According to r2SCAN, Ga4SiTe4 (I-4) has a density of 5.19 g/cm³, an energy above competing phases of 43 meV/atom and a cohesive energy of 3.14 eV/atom.

At the r2SCAN+U level, Mn<sub>2</sub>CrCl<sub>6</sub> (C2/m) shows a spin polarisation of a current along its best direction of 0.0 %, a largest altermagnetic splitting of 0.00 eV and a mean altermagnetic splitting of 0.000 eV.

At the HSE06 level, MgGa<sub>2</sub>S<sub>4</sub> (I-4) shows a calculated least direct gap of 3.97 eV.

At the PBE level, SmRu<sub>2</sub> (P6/mmm) shows an energy of formation of 0.0 eV per atom.

According to PBE, Li<sub>3</sub>InF<sub>6</sub> (R3) has a net moment of 0.0 μB per atom.

At the r2SCAN+U level, V7O15 (P-1) shows a volume of 14 Å³ per atom.

At the HSE06 level, KHoO<sub>2</sub> (R-3m) (remark: 4f levels left out) shows a calculated band gap of 5.6 eV.

According to PBEsol, Sc<sub>2</sub>CuHg (Fm-3m) has a density of 7.81 g/cm³ and a states at Fermi level of 0.79 per eV per atom.

According to r2SCAN+rVV10, WSeBr4 (P-1) has a density of 5.47 g/cm³, an energy above competing phases of 12 meV/atom and a cohesive energy of 3.36 eV/atom.

According to HSE06, NaMnMoN<sub>3</sub> (Cc) has a calculated least direct gap of 2.64 eV and a density of 4.19 g/cm³.

According to r2SCAN, Fe3Rh (Pm-3m) has a largest atomic moment of 3.14 μB, a magnetisation of 2.23 T, a size of the spin polarisation at Fermi level of 39 % and a lead of parallel spins over the best other order of 101 meV per magnetic atom. Experimentally, Fe0.75Rh0.25 (alloy) has a saturation moment per atom of 2.39 μB (0 K).

According to LDA, Lu<sub>3</sub>FeOs<sub>5</sub> (R-3m) has a density of 17.44 g/cm³ and a states at Fermi level of 0.86 per eV per atom.

According to r2SCAN, LiLuO2 (C2/m) has a calculated band gap of 4.8 eV.

According to RPBE, Li2Cr2Si2O11 (P1) (compare: mixture) has a volume in RPBE of 15.39 Å³ per atom and a formation energy in RPBE of -2.113 eV per atom.

At the r2SCAN level, Be<sub>4</sub>ReN<sub>5</sub> (Cc) shows a net moment of 0.0 μB per atom.

According to r2SCAN+U, Fe<sub>5</sub>Ti<sub>3</sub>O<sub>12</sub> (P1) has a volume of 10 Å³ per atom.

At the r2SCAN level, Cs<sub>3</sub>Fe<sub>4</sub>(PO<sub>4</sub>)<sub>4</sub> (P1) shows a density of 3.56 g/cm³, a cohesive energy of 5.10 eV/atom and a states at Fermi level of 0.477 per eV per atom.

At the r2SCAN+U level, LiVBO<sub>4</sub> (Cmcm) shows a net moment of 0.0 μB per atom.

At the r2SCAN level, Sr<sub>2</sub>La<sub>2</sub>Cr<sub>3</sub>MoO<sub>12</sub> (C2/m) shows a calculated least direct gap of 0.17 eV.

At the r2SCAN level, KCu2F6 (I41md) shows an energy of formation of -2.1 eV per atom.

According to r2SCAN, Pd<sub>2</sub>CdZn (I4/mmm) (no spin) has a density of 10.47 g/cm³, a cohesive energy of 3.17 eV/atom and a states at Fermi level of 0.21 per eV per atom.

According to r2SCAN, Zr<sub>5</sub>Os<sub>3</sub>C (P4/mmm) has a density of 11.10 g/cm³, an energy above competing phases of 42 meV/atom, a cohesive energy of 7.34 eV/atom and a states at Fermi level of 0.48 per eV per atom.

According to r2SCAN+U, LiCrV2O4 (Cmmm) has a calculated band gap of 1.1 eV.

At the r2SCAN level, Ca6WMoO12 (R-3) shows a volume of 14 Å³ per atom.